First-principles data

compound	space group	system	observed	method	remark	result
ZnTiMoO6	P3	-	-	r2SCANh	without LO-TO splitting	highest Γ-point phonon frequency 842 cm-1
NaNbO3	Pc	-	NaNbO3 (orthorhombic, Pbcm): density = 4.55 g/cm³	DFT-r2SCAN	-	mass per unit volume 4.57 g/cm³; energy relative to competing phases -50 meV atom⁻¹; E_coh 5.95 eV per atom
SnSb2Te	R3m	(10-17) surface	-	r2SCAN+rVV10	-	surface energy σ 0.42 J/m2
InBi9Sb2	P-3m1	-	-	r2SCAN+rVV10	-	mean interband contribution to Im ε between 800 and 2500 nm 72.3; average 700–1350 nm optical absorption per particle volume for a small spherical nanoparticle in water 0.4 μm² per μm³; average 400–700 nm optical absorption per particle volume for a small spherical nanoparticle in water 2.4 μm² per μm³
Fe2Al2SiTe2	C2/m	-	-	DFT-r2SCAN	-	average volume per atom 20.5 Å^3/atom
Sc2MgIr2Sb2	P-4m2	(100) surface	-	DFT-r2SCAN	-	surface energy σ 0.98 J/m2
Be2Al2O5	Cm	-	-	DFT-r2SCAN	-	magnetic moment 0.00 μ_B/atom
CsCuO	I4/mmm	temperature: 300	-	DFT-HSE06	-	κL along the highest-κL direction (BTE, HSE06, 300 K) 0.86 W m-1 K-1; Tr(κL)/3 of the isotope-pure crystal at 300 K from the phonon Boltzmann equation with HSE06 0.82 W m-1 K-1; proportion of heat-carrying phonon scattering due to 4-phonon interactions at 300 K (Peierls-Boltzmann equation, HSE06 hybrid functional) 18.8 %; Λ at κ_cum/κL = 0.5 (HSE06 phonon BTE, 300 K) 8.0 nm; κL along a at 300 K (HSE06, BTE) 0.80 W m-1 K-1; lattice thermal conductivity along the b axis at 300 K from the Boltzmann transport equation with HSE06 0.80 W m-1 K-1